DFT results

DFT-PBE gives L10 CuAu (+2% biaxial strain in the (001) plane, other dimensions held) a density of states within about 0.2 eV of the Fermi level of 0.319 states/eV per atom and a mean Fermi velocity of 11.27 10⁵ m/s.